Formula & Space group & Case & Functional & Result \\
\hline
W & Im-3m & ordered substitutional alloy with Nb occupying 1/16 of the W sites, W$_{15}$Nb cell in Pm-3m, no net charge & RPBE & mean a-axis lattice parameter in terms of the host cell 3.202 Å \\
TiN & Fm-3m & ordered substitutional alloy with Mn occupying 1/8 of the Ti sites, neutral Ti7MnN8 cell of symmetry Fm-3m & r²SCAN & mean a-axis lattice parameter in terms of the host cell 4.245 Å; local magnetic moment on Mn 3.93 μ_B \\
Mo & Im-3m & ordered alloy with Li on 1 of 16 Mo sites, neutral Mo15Li cell of symmetry Pm-3m & GGA-PBEsol & mean a-axis lattice parameter in terms of the host cell 3.118 Å \\